{"formula": "crystalline Si(001) with a nitrided SiO2 overlayer", "case": "Si atom (bonded to 2 O at 1.62 to 1.66 Å and 2 Si at 2.34 Å; bonded to the added O; 1.3 Å into the Si from the interface) at a regular Si-Si bond with added O (charge 0; 1.1 Å into the Si from the interface) in a stack", "xc": "PBEsol ΔSCF on HSE06 geometries", "remark": "atoms' shifts narrowly missed their lab check; one small model of the interface; the frozen core made Si's shifts 12% too large in test molecules", "core-level Si 2p binding-energy shift (relative to the mean line inside the Si without the defect) [eV]": 1.57, "initial-state part of the Si 2p shift (relative to the mean line inside the Si without the defect) [eV]": 0.91, "final-state (screening) part of the Si 2p shift (relative to the mean line inside the Si without the defect) [eV]": 0.66}